We ran transition-state theory on optB88-vdW//r²SCAN+rVV10 (no better than guessing on published processes) on the initial uptake of tricarbonyl(trimethylenemethane)ruthenium after the inhibitor (dimethylamino)trimethylsilane (100 Pa; a layer with a one-molecule gap in each cell wherever it stays) on TiSi$_{2}$(001) (C54, bare) vs. SiO$_{2}$ (amorphous, 4.1 OH/nm²) (precursor at 10 Pa) (remark: r2SCAN+rVV10 missed its lab check on sticking probabilities; first steps on ideal surfaces, not a film's selectivity; one patch of a glass that a learned potential made; the reference surface relaxed to a lower form; the slab has a lower form; this approach missed its lab check on selectivity; uptake on SiO2 is rough; uptake on TiSi2(001) is rough) and found that its log₁₀ of the uptake selectivity ratio, TiSi$_{2}$(001) over SiO$_{2}$, at 150 °C is 15.8.